First-principles data

Within r2SCAN meta-GGA, TiVC (P3m1) is found to have a Drude plasma frequency of 3.12 eV, an rms band velocity at the Fermi level of 2.67 ×10⁵ m/s, a product of electrical resistivity ρ and carrier mean free path λ of 14.2 ×10⁻¹⁶ Ω m², an ω_p,min of 2.64 eV, a largest principal value of ω_p of 3.33 eV and a product of bulk resistivity and mean free path (ρ_0λ) along the optimal axis of 13.0 ×10⁻¹⁶ Ω m². ZnAuRhSc (I4̄m2) was studied in r2SCAN meta-GGA, where its Drude plasma frequency equals 5.13 eV, its rms band velocity at the Fermi level equals 7.14 ×10⁵ m/s, its product of electrical resistivity ρ and carrier mean free path λ equals 13.6 ×10⁻¹⁶ Ω m², its ω_p,min equals 3.43 eV, its largest principal value of ω_p equals 7.44 eV and its product of bulk resistivity and mean free path (ρ_0λ) along the optimal axis equals 6.50 ×10⁻¹⁶ Ω m². Within r2SCAN meta-GGA, Al₉Pd₂La (I4₁/amd) is found to have a Drude plasma frequency of 3.68 eV, an rms band velocity at the Fermi level of 5.03 ×10⁵ m/s, a product of electrical resistivity ρ and carrier mean free path λ of 20.0 ×10⁻¹⁶ Ω m², an ω_p,min of 3.10 eV, a largest principal value of ω_p of 4.62 eV and a product of bulk resistivity and mean free path (ρ_0λ) along the optimal axis of 14.4 ×10⁻¹⁶ Ω m². IrRh₂Mg₈ (C2/m) was studied in r2SCAN meta-GGA, where its Drude plasma frequency equals 4.52 eV, its rms band velocity at the Fermi level equals 6.66 ×10⁵ m/s, its product of electrical resistivity ρ and carrier mean free path λ equals 16.7 ×10⁻¹⁶ Ω m², its ω_p,min equals 4.06 eV, its largest principal value of ω_p equals 5.12 eV and its product of bulk resistivity and mean free path (ρ_0λ) along the optimal axis equals 12.9 ×10⁻¹⁶ Ω m². Within r2SCAN+U, FeZnAc₂O₆ (C2/m) is found to have a Drude plasma frequency of 2.12 eV, an rms band velocity at the Fermi level of 4.25 ×10⁵ m/s, a product of electrical resistivity ρ and carrier mean free path λ of 49.7 ×10⁻¹⁶ Ω m², an ω_p,min of 2.05 eV, a largest principal value of ω_p of 2.22 eV and a product of bulk resistivity and mean free path (ρ_0λ) along the optimal axis of 46.6 ×10⁻¹⁶ Ω m². Co₂Y₇S₂ (Imm2) was studied in r2SCAN meta-GGA, where its Drude plasma frequency equals 1.02 eV, its rms band velocity at the Fermi level equals 1.26 ×10⁵ m/s, its product of electrical resistivity ρ and carrier mean free path λ equals 67.3 ×10⁻¹⁶ Ω m², its ω_p,min equals 0.58 eV, its largest principal value of ω_p equals 1.42 eV and its product of bulk resistivity and mean free path (ρ_0λ) along the optimal axis equals 39.0 ×10⁻¹⁶ Ω m². Mg₂YLa (P4/mmm) was studied in r2SCAN meta-GGA, where its Drude plasma frequency equals 2.84 eV, its rms band velocity at the Fermi level equals 2.86 ×10⁵ m/s, its product of electrical resistivity ρ and carrier mean free path λ equals 19.2 ×10⁻¹⁶ Ω m², its ω_p,min equals 2.83 eV, its largest principal value of ω_p equals 2.85 eV and its product of bulk resistivity and mean free path (ρ_0λ) along the optimal axis equals 18.1 ×10⁻¹⁶ Ω m². Zr₂SiP₃ (P4̄m2) was studied in r2SCAN meta-GGA, where its Drude plasma frequency equals 4.05 eV, its rms band velocity at the Fermi level equals 6.49 ×10⁵ m/s, its product of electrical resistivity ρ and carrier mean free path λ equals 21.0 ×10⁻¹⁶ Ω m², its ω_p,min equals 1.77 eV, its largest principal value of ω_p equals 4.81 eV and its product of bulk resistivity and mean free path (ρ_0λ) along the optimal axis equals 15.4 ×10⁻¹⁶ Ω m². Within r2SCAN meta-GGA, Pd₈HfMg₂ (C2/m) is found to have a Drude plasma frequency of 3.46 eV, an rms band velocity at the Fermi level of 3.80 ×10⁵ m/s, a product of electrical resistivity ρ and carrier mean free path λ of 18.6 ×10⁻¹⁶ Ω m², an ω_p,min of 2.90 eV, a largest principal value of ω_p of 3.91 eV and a product of bulk resistivity and mean free path (ρ_0λ) along the optimal axis of 16.9 ×10⁻¹⁶ Ω m². Within r2SCAN meta-GGA, V₃GeN (Cmcm) is found to have a Drude plasma frequency of 3.50 eV, an rms band velocity at the Fermi level of 2.67 ×10⁵ m/s, a product of electrical resistivity ρ and carrier mean free path λ of 12.1 ×10⁻¹⁶ Ω m², an ω_p,min of 3.34 eV, a largest principal value of ω_p of 3.65 eV and a product of bulk resistivity and mean free path (ρ_0λ) along the optimal axis of 11.2 ×10⁻¹⁶ Ω m². Pd₄HfSc (C2/m) was studied in r2SCAN meta-GGA, where its Drude plasma frequency equals 4.04 eV, its rms band velocity at the Fermi level equals 4.23 ×10⁵ m/s, its product of electrical resistivity ρ and carrier mean free path λ equals 13.9 ×10⁻¹⁶ Ω m², its ω_p,min equals 3.85 eV, its largest principal value of ω_p equals 4.13 eV and its product of bulk resistivity and mean free path (ρ_0λ) along the optimal axis equals 12.2 ×10⁻¹⁶ Ω m². Within r2SCAN meta-GGA, Sc4HfCu5 (P4/mmm) is found to have a Drude plasma frequency of 4.58 eV, an rms band velocity at the Fermi level of 4.48 ×10⁵ m/s, a product of electrical resistivity ρ and carrier mean free path λ of 11.1 ×10⁻¹⁶ Ω m², an ω_p,min of 4.13 eV, a largest principal value of ω_p of 4.79 eV and a product of bulk resistivity and mean free path (ρ_0λ) along the optimal axis of 10.1 ×10⁻¹⁶ Ω m². Pt₂RhCaB (P4/mmm) was studied in r2SCAN meta-GGA, where its Drude plasma frequency equals 2.18 eV, its rms band velocity at the Fermi level equals 5.72 ×10⁵ m/s, its product of electrical resistivity ρ and carrier mean free path λ equals 73.0 ×10⁻¹⁶ Ω m², its ω_p,min equals 1.82 eV, its largest principal value of ω_p equals 2.77 eV and its product of bulk resistivity and mean free path (ρ_0λ) along the optimal axis equals 46.9 ×10⁻¹⁶ Ω m². Zn₄PdRh₃ (P4/mmm) was studied in r2SCAN meta-GGA, where its Drude plasma frequency equals 5.92 eV, its rms band velocity at the Fermi level equals 6.97 ×10⁵ m/s, its product of electrical resistivity ρ and carrier mean free path λ equals 10.3 ×10⁻¹⁶ Ω m², its ω_p,min equals 4.98 eV, its largest principal value of ω_p equals 6.34 eV and its product of bulk resistivity and mean free path (ρ_0λ) along the optimal axis equals 8.79 ×10⁻¹⁶ Ω m². BeLaH₅ (Imm2) was studied in r2SCAN meta-GGA, where its Drude plasma frequency equals 1.15 eV, its rms band velocity at the Fermi level equals 3.20 ×10⁵ m/s, its product of electrical resistivity ρ and carrier mean free path λ equals 144 ×10⁻¹⁶ Ω m², its ω_p,min equals 1.04 eV, its largest principal value of ω_p equals 1.29 eV and its product of bulk resistivity and mean free path (ρ_0λ) along the optimal axis equals 97.9 ×10⁻¹⁶ Ω m². In₃Zr₁₂Sc (P4/mmm) was studied in r2SCAN meta-GGA, where its Drude plasma frequency equals 2.56 eV, its rms band velocity at the Fermi level equals 2.38 ×10⁵ m/s, its product of electrical resistivity ρ and carrier mean free path λ equals 19.4 ×10⁻¹⁶ Ω m², its ω_p,min equals 2.28 eV, its largest principal value of ω_p equals 2.69 eV and its product of bulk resistivity and mean free path (ρ_0λ) along the optimal axis equals 17.1 ×10⁻¹⁶ Ω m². In₂Sr₈Ge (C2/m) was studied in r2SCAN meta-GGA, where its Drude plasma frequency equals 1.47 eV, its rms band velocity at the Fermi level equals 3.09 ×10⁵ m/s, its product of electrical resistivity ρ and carrier mean free path λ equals 73.8 ×10⁻¹⁶ Ω m², its ω_p,min equals 1.32 eV, its largest principal value of ω_p equals 1.66 eV and its product of bulk resistivity and mean free path (ρ_0λ) along the optimal axis equals 63.3 ×10⁻¹⁶ Ω m². Within r2SCAN meta-GGA, Sn₄RuNi (I4/mcm) is found to have a Drude plasma frequency of 3.93 eV, an rms band velocity at the Fermi level of 5.15 ×10⁵ m/s, a product of electrical resistivity ρ and carrier mean free path λ of 18.2 ×10⁻¹⁶ Ω m², an ω_p,min of 3.37 eV, a largest principal value of ω_p of 4.18 eV and a product of bulk resistivity and mean free path (ρ_0λ) along the optimal axis of 16.7 ×10⁻¹⁶ Ω m². Within r2SCAN meta-GGA, Mg₂Sr (Imma) is found to have a Drude plasma frequency of 4.07 eV, an rms band velocity at the Fermi level of 5.63 ×10⁵ m/s, a product of electrical resistivity ρ and carrier mean free path λ of 17.9 ×10⁻¹⁶ Ω m², an ω_p,min of 3.84 eV, a largest principal value of ω_p of 4.47 eV and a product of bulk resistivity and mean free path (ρ_0λ) along the optimal axis of 15.5 ×10⁻¹⁶ Ω m². MnFeAl4 (P4/mmm) was studied in r2SCAN meta-GGA, where its Drude plasma frequency equals 2.56 eV, its rms band velocity at the Fermi level equals 3.94 ×10⁵ m/s, its product of electrical resistivity ρ and carrier mean free path λ equals 32.1 ×10⁻¹⁶ Ω m², its ω_p,min equals 0.50 eV, its largest principal value of ω_p equals 3.12 eV and its product of bulk resistivity and mean free path (ρ_0λ) along the optimal axis equals 21.8 ×10⁻¹⁶ Ω m². WHf₆Sb₂ (P6̄2m) was studied in r2SCAN meta-GGA, where its Drude plasma frequency equals 2.24 eV, its rms band velocity at the Fermi level equals 2.57 ×10⁵ m/s, its product of electrical resistivity ρ and carrier mean free path λ equals 27.0 ×10⁻¹⁶ Ω m², its ω_p,min equals 1.71 eV, its largest principal value of ω_p equals 3.04 eV and its product of bulk resistivity and mean free path (ρ_0λ) along the optimal axis equals 14.7 ×10⁻¹⁶ Ω m². Within r2SCAN meta-GGA, Pd₉Zr₂Sb (P4/mmm) is found to have a Drude plasma frequency of 2.46 eV, an rms band velocity at the Fermi level of 3.47 ×10⁵ m/s, a product of electrical resistivity ρ and carrier mean free path λ of 31.0 ×10⁻¹⁶ Ω m², an ω_p,min of 1.58 eV, a largest principal value of ω_p of 2.79 eV and a product of bulk resistivity and mean free path (ρ_0λ) along the optimal axis of 24.3 ×10⁻¹⁶ Ω m². Within r2SCAN meta-GGA, In₃Au₂RhY₃ (P6̄2m) is found to have a Drude plasma frequency of 3.74 eV, an rms band velocity at the Fermi level of 4.72 ×10⁵ m/s, a product of electrical resistivity ρ and carrier mean free path λ of 17.5 ×10⁻¹⁶ Ω m², an ω_p,min of 2.79 eV, a largest principal value of ω_p of 5.14 eV and a product of bulk resistivity and mean free path (ρ_0λ) along the optimal axis of 8.84 ×10⁻¹⁶ Ω m². GaPd₅Y₆ (Cmmm) was studied in r2SCAN meta-GGA, where its Drude plasma frequency equals 4.14 eV, its rms band velocity at the Fermi level equals 4.71 ×10⁵ m/s, its product of electrical resistivity ρ and carrier mean free path λ equals 14.4 ×10⁻¹⁶ Ω m², its ω_p,min equals 3.79 eV, its largest principal value of ω_p equals 4.32 eV and its product of bulk resistivity and mean free path (ρ_0λ) along the optimal axis equals 12.7 ×10⁻¹⁶ Ω m². Within r2SCAN meta-GGA, Hf₃N₂ (P3̄m1) is found to have a Drude plasma frequency of 3.55 eV, an rms band velocity at the Fermi level of 3.60 ×10⁵ m/s, a product of electrical resistivity ρ and carrier mean free path λ of 15.0 ×10⁻¹⁶ Ω m², an ω_p,min of 3.38 eV, a largest principal value of ω_p of 3.63 eV and a product of bulk resistivity and mean free path (ρ_0λ) along the optimal axis of 14.5 ×10⁻¹⁶ Ω m². Within r2SCAN meta-GGA, AuNb₂Hf (P4mm) is found to have a Drude plasma frequency of 4.59 eV, an rms band velocity at the Fermi level of 4.30 ×10⁵ m/s, a product of electrical resistivity ρ and carrier mean free path λ of 10.6 ×10⁻¹⁶ Ω m², an ω_p,min of 4.29 eV, a largest principal value of ω_p of 4.73 eV and a product of bulk resistivity and mean free path (ρ_0λ) along the optimal axis of 10.0 ×10⁻¹⁶ Ω m². ZnCrV₂ (P4/mmm) was studied in r2SCAN meta-GGA, where its Drude plasma frequency equals 2.17 eV, its rms band velocity at the Fermi level equals 3.18 ×10⁵ m/s, its product of electrical resistivity ρ and carrier mean free path λ equals 36.2 ×10⁻¹⁶ Ω m², its ω_p,min equals 1.79 eV, its largest principal value of ω_p equals 2.34 eV and its product of bulk resistivity and mean free path (ρ_0λ) along the optimal axis equals 31.0 ×10⁻¹⁶ Ω m². Within r2SCAN meta-GGA, AuCu₄La₂Si₃ (P4̄m2) is found to have a Drude plasma frequency of 4.26 eV, an rms band velocity at the Fermi level of 6.08 ×10⁵ m/s, a product of electrical resistivity ρ and carrier mean free path λ of 18.4 ×10⁻¹⁶ Ω m², an ω_p,min of 3.36 eV, a largest principal value of ω_p of 4.65 eV and a product of bulk resistivity and mean free path (ρ_0λ) along the optimal axis of 16.1 ×10⁻¹⁶ Ω m². Within r2SCAN meta-GGA, Mo₄NbSc (F4̄3m) is found to have a Drude plasma frequency of 4.81 eV, an rms band velocity at the Fermi level of 5.90 ×10⁵ m/s and a product of electrical resistivity ρ and carrier mean free path λ of 13.8 ×10⁻¹⁶ Ω m². Within r2SCAN meta-GGA, Sc4SbSe2S (P2/m) is found to have a Drude plasma frequency of 3.52 eV, an rms band velocity at the Fermi level of 4.52 ×10⁵ m/s, a product of electrical resistivity ρ and carrier mean free path λ of 19.2 ×10⁻¹⁶ Ω m², an ω_p,min of 2.99 eV, a largest principal value of ω_p of 3.86 eV and a product of bulk resistivity and mean free path (ρ_0λ) along the optimal axis of 16.2 ×10⁻¹⁶ Ω m². Within r2SCAN meta-GGA, Ir₆NbHf (P4/mmm) is found to have a Drude plasma frequency of 5.40 eV, an rms band velocity at the Fermi level of 6.05 ×10⁵ m/s, a product of electrical resistivity ρ and carrier mean free path λ of 11.1 ×10⁻¹⁶ Ω m², an ω_p,min of 5.30 eV, a largest principal value of ω_p of 5.45 eV and a product of bulk resistivity and mean free path (ρ_0λ) along the optimal axis of 11.1 ×10⁻¹⁶ Ω m². Within r2SCAN meta-GGA, Zr₂YN₃ (I4/mmm) is found to have a Drude plasma frequency of 6.18 eV, an rms band velocity at the Fermi level of 8.57 ×10⁵ m/s, a product of electrical resistivity ρ and carrier mean free path λ of 11.5 ×10⁻¹⁶ Ω m², an ω_p,min of 5.21 eV, a largest principal value of ω_p of 6.61 eV and a product of bulk resistivity and mean free path (ρ_0λ) along the optimal axis of 10.2 ×10⁻¹⁶ Ω m².